Computed values

At the DFT-PBEsol level, C atoms randomly occupying interstitial sites in NiSi in Pnma (12.0 per 100 host lattice sites, initially placed at the site picked by a machine-learned interatomic potential) (remark: the interstitials may not be on their most stable site; the lattice partly rebuilt itself on relaxing; a cell changed shape, which a film might not allow) shows a typical spacing from one carbon atom to the closest other carbon atom of 2.98 Å, a typical interatomic distance from carbon to the closest nickel atom of 1.96 Å, a typical interatomic distance from carbon to the closest silicon atom of 1.87 Å, a typical spacing from one nickel atom to the closest other nickel atom of 2.51 Å, a typical interatomic distance from nickel to the closest silicon atom of 2.25 Å and a typical spacing from one silicon atom to the closest other silicon atom of 2.65 Å.

According to ωB97M(2)//PBE0-D3(BJ), gaseous Ta(OH) (remark: spin-orbit coupling is treated only roughly) has an energy of the quintet relative to the triplet of 47.8 kJ/mol and a spin-state splitting E_BS-singlet − E_triplet of 35.5 kJ/mol.